Calculated properties

NV defect in diamond (charge state −1, back Si, 0.65% C-13, 6% Si-29) with strain components (+0.1, +0.1, 0) in percent
functional: PBE (216 sites) and PyCCE
C-13 Fermi contact constant A_FC at C1: 129 MHz
average number of nuclear-spin memories per center: 0.278
free-induction decay time T_2*: 2.90 µs
T_2^Hahn: 1.50 ms